| Formula | Symmetry | Case | Theory | Remark | Result |
|---|---|---|---|---|---|
| AgAlTe2 | R-3m | - | DFT (r2SCAN) | - | ε(0) 11.6 |
| orthorhombic Si5C3 | Amm2, No. 38 | at 16 GPa | DFT (PBEsol) | - | density of electronic states g(E) within roughly 0.2 eV on either side of the Fermi level 0.271 states/eV per atom |
| trigonal Mg2SnS3 | P-3m1, No. 164 | - | DFT (PBEsol) | - | directional harmonic mean hole mass ⟨1/mh*⟩⁻¹ 0.434 m_0; modulus of rigidity (Hill average) 39.90 GPa; Hill-averaged Young's modulus 101.0 GPa; stiffness matrix element C11 116.6 GPa; stiffness matrix element C12 43.18 GPa |
| ZrTi3B2S2 | P3m1 | - | DFT (r2SCAN) | - | room-temperature resistivity 28.9 μΩ-cm |
| tetragonal Ir3Ga2Al | P4/mmm, No. 123 | - | hybrid DFT (HSE06) | without LO-TO splitting | ω_max(Γ) 387 cm^-1 |
| MgCdZn2Se4 | I-42m | - | r2SCAN+D3(BJ)-ATM | - | average volume per atom 24.7 Å3/atom |
| SrSn2Te3 | C2/m | - | DFT (r2SCAN) | doubtful | orientationally averaged refractive index in the long-wavelength limit 4.347 |
| cubic RbLi2As | Fm-3m, No. 225 | - | AM05 | - | directional harmonic mean hole mass ⟨1/mh*⟩⁻¹ 0.243 m_0 |
| rhombohedral LuZnPO | R-3m, No. 166 | - | DFT (PBEsol) | - | theoretical minimum direct band gap 0.975 eV |
| rhombohedral Hf2CSb | R-3m, No. 166 | - | DFT (PBEsol) | - | lowest zone-center optical phonon frequency (negative if imaginary) 88.97 cm^-1; phonon-limited in-plane resistivity ρab at 300 K 22.10 μΩ-cm; c-axis resistivity due to electron-phonon scattering at 300 K 76.78 μΩ-cm; e-ph coupling constant 0.699; electron mean free path λ (300 K) 4.220 nm |
| monoclinic SnHfGe2O7 | C2, No. 5 | - | MACE-MPA-0 (machine-learned potential) | - | average volume per atom 14.0 Å3/atom |
| Ti4Ta4CrMo | P-1 | -3.6% biaxial strain in the (001) plane | optB88-vdW | - | density of electronic states g(E) within roughly 0.2 eV on either side of the Fermi level 1.321 states/eV per atom; E(ε) − E(0) 34.36 meV atom⁻¹; avg. in-plane stress (+ = tension) -9.167 GPa |
| Mg2C3 | C2/m | +3% biaxial strain in the (100) plane, other dimensions held | DFT (r2SCAN) | without LO-TO splitting | ω_max(Γ) 1687 cm^-1 |
| monoclinic AlInSi2O7 | C2, No. 5 | - | DFT (PBEsol) | doubtful | directional harmonic mean hole mass ⟨1/mh*⟩⁻¹ 1.565 m_0 |
| orthorhombic La2Ni2Al | Immm, No. 71 | - | MS-B86bl | - | density of electronic states g(E) within roughly 0.2 eV on either side of the Fermi level 0.773 states/eV per atom |
| cubic ScAgCd2 | Fm-3m, No. 225 | +1.6% biaxial strain in the (111) plane | TM | - | density of electronic states g(E) within roughly 0.2 eV on either side of the Fermi level 0.447 states/eV per atom; average vF 5.572 10⁵ m/s; E(ε) − E(0) 5.044 meV atom⁻¹; avg. in-plane stress (+ = tension) 3.005 GPa |